Calculated properties

vdW-DF2 predicts that TiF4 on the TiN(111) surface passivated by a complete layer of NH where the next N layer would be (coverage 1.08 × 10¹⁴ cm⁻², molecular state) (remark: an idealized termination) has a shortest bond from adsorbate Ti to surface N of 2.03 Å.